rutile GeO2 (P42/mnm) doped with Mo on 6.25% of the Ge sites (2.2×10²¹ cm⁻³), periodic array of neutral dopants, at the undoped r2SCAN lattice, no spin-orbit coupling by LAK on r2SCAN geometries (remark: not checked against measurements) → computed mean energy of the third-lowest majority-spin Mo d level in the gap (above the valence band edge) 2.87 eV, computed bottom of the third-lowest majority-spin Mo d level in the gap (above the valence band edge) 2.83 eV, computed top of the third-lowest majority-spin Mo d level in the gap (above the valence band edge) 2.90 eV, filling of the third-lowest majority-spin Mo d level in the gap 0.0 %, share on Mo of the third-lowest majority-spin Mo d level in the gap 77 %